Cs2ZrI6 [Fm-3m], Ta substituting for Zr, 1 in 4
functional: r²SCAN
a-axis length: 11.79 Å
mean dopant–neighbour distance over the 6 closest atoms: 2.801 Å
ΔV/V (per-atom volumes): -0.914 %